{"formula": "HfPd6Cu5", "sg": "Cmmm", "xc": "r2SCAN", "optical dielectric constant (real part, 633 nm)": -1.5, "absorptive part ε2 of the complex permittivity for 633 nm light": 24}
{"formula": "Zr4AuGeC2", "sg": "P-6m2", "xc": "r2SCAN", "optical dielectric constant (real part, 633 nm)": 5.9, "absorptive part ε2 of the complex permittivity for 633 nm light": 13}
{"formula": "Y3Ag3Zn2", "sg": "P-62m", "xc": "r2SCAN", "optical dielectric constant (real part, 633 nm)": -0.40, "absorptive part ε2 of the complex permittivity for 633 nm light": 16}
{"formula": "Y2AlGe2", "sg": "Immm", "xc": "r2SCAN", "optical dielectric constant (real part, 633 nm)": 3.9, "absorptive part ε2 of the complex permittivity for 633 nm light": 17}
{"formula": "HfTiSi2As2", "sg": "P4mm", "xc": "r2SCAN", "optical dielectric constant (real part, 633 nm)": 11, "absorptive part ε2 of the complex permittivity for 633 nm light": 16}
{"formula": "Pr21Fe8C12Bi7", "sg": "Fm-3m", "xc": "r2SCAN", "optical dielectric constant (real part, 633 nm)": 6.3, "absorptive part ε2 of the complex permittivity for 633 nm light": 12}
{"formula": "La3Rh7Ir2", "sg": "R-3m", "xc": "r2SCAN", "optical dielectric constant (real part, 633 nm)": -9.3, "absorptive part ε2 of the complex permittivity for 633 nm light": 28}
{"formula": "BaNi5", "sg": "P6/mmm", "xc": "r2SCAN", "optical dielectric constant (real part, 633 nm)": -5.5, "absorptive part ε2 of the complex permittivity for 633 nm light": 19}
{"formula": "Rh3PtIn4", "sg": "I4/mmm", "xc": "r2SCAN", "optical dielectric constant (real part, 633 nm)": -0.63, "absorptive part ε2 of the complex permittivity for 633 nm light": 13}
{"formula": "Sc4RuIr3", "sg": "I4/mmm", "xc": "r2SCAN", "optical dielectric constant (real part, 633 nm)": -8.1, "absorptive part ε2 of the complex permittivity for 633 nm light": 13}
{"formula": "Ta3O2", "sg": "Aem2", "xc": "r2SCAN", "optical dielectric constant (real part, 633 nm)": 11, "absorptive part ε2 of the complex permittivity for 633 nm light": 23}
{"formula": "LaAu2Zn5", "sg": "Immm", "xc": "r2SCAN", "optical dielectric constant (real part, 633 nm)": -14, "absorptive part ε2 of the complex permittivity for 633 nm light": 21}